Simulation summary

| crystal | symmetry | case | method | remark | result |
|---|---|---|---|---|---|
| ordered Hf0.5Zr0.5O2 | Pc | substitutional N on the O site next to substitutional N on the O site (N(O)–N(O)), polar orthorhombic phase, Hf and Zr in alternate (001) planes, charge -1, spin 1/2, on the O site with 2 Hf and 1 Zr at a mean 2.11 Å and the O site with 2 Hf and 2 Zr at a mean 2.19 Å, about C1 symmetry, nucleus: Zr with 5 O at 2.06 to 2.29 Å and 2 N at 2.09 to 2.21 Å, 2.21 Å from the atom with the most spin | r2SCAN on HSE06 geometries | this charge is never the stable one; the sign means little, as η is near 1 | quadrupole coupling eQVzz/h of ⁹¹Zr 22.5 MHz |
| monoclinic zirconia | - | substitutional Se on the O site (Se(O)), charge +1, spin 1/2, on the O site with 3 Zr at a mean 2.09 Å, about C1 symmetry, nucleus: Zr with 6 O at 2.05 to 2.28 Å and 1 Se at 2.54 Å, 2.54 Å from the atom with the most spin | r2SCAN on HSE06 geometries | this charge is never the stable one | quadrupole coupling eQVzz/h of ⁹¹Zr 32.0 MHz; net spin on the atom (in its Voronoi cell) 0.031 electrons |